[PBEsol] CoFe3Mn (space group Imm2) (remark: doubtful): lowest optical phonon at the zone centre (negative if imaginary) = 145.5 cm⁻¹
[PBEsol] RhCo4Al5 (space group P4/mmm): lowest optical phonon at the zone centre (negative if imaginary) = 98.79 cm⁻¹
[PBEsol] BiLaY (space group I4/mmm): lowest optical phonon at the zone centre (negative if imaginary) = 53.96 cm⁻¹
[PBEsol] In2GaTe3 (space group I4/mmm): lowest optical phonon at the zone centre (negative if imaginary) = 32.12 cm⁻¹
[MACE-MPA-0 (machine-learned potential)] Ti3Mo2Pt (space group Cmmm): lowest optical phonon at the zone centre (negative if imaginary) = 89.72 cm⁻¹
[PBEsol] HgSSeZn (space group Pm): lowest optical phonon at the zone centre (negative if imaginary) = 18.35 cm⁻¹
[EAM (force field)] Ag2Cu4Ni (space group I4mm) (remark: doubtful: it relaxed to a cell whose proportions differ from the given one's by over 8%): lowest optical phonon at the zone centre (negative if imaginary) = 63.21 cm⁻¹
[PBEsol] Hf2Rh6C (space group Fm-3m): lowest optical phonon at the zone centre (negative if imaginary) = 97.72 cm⁻¹
[PBEsol] S2SeY2 (space group Immm): lowest optical phonon at the zone centre (negative if imaginary) = 57.52 cm⁻¹
[SevenNet-l3i5 (machine-learned potential)] Hf2OZr (space group Pnna): lowest optical phonon at the zone centre (negative if imaginary) = 46.63 cm⁻¹
[SevenNet-l3i5 (machine-learned potential)] Ge3Se3SnTe (space group R3m): lowest optical phonon at the zone centre (negative if imaginary) = 33.34 cm⁻¹
[PBEsol] NaFeO6I (space group P312): lowest optical phonon at the zone centre (negative if imaginary) = 143.3 cm⁻¹
[PBEsol] Zr4ZnSb (space group P4/mcc): lowest optical phonon at the zone centre (negative if imaginary) = 68.81 cm⁻¹
[EAM (force field)] AgCu7 (space group I4/mmm): lowest optical phonon at the zone centre (negative if imaginary) = 105.1 cm⁻¹
[PBEsol] Al4MnRu5 (space group P4/mmm): lowest optical phonon at the zone centre (negative if imaginary) = 86.79 cm⁻¹
[PBEsol] IrRhW2 (space group P4/mmm): lowest optical phonon at the zone centre (negative if imaginary) = 116.0 cm⁻¹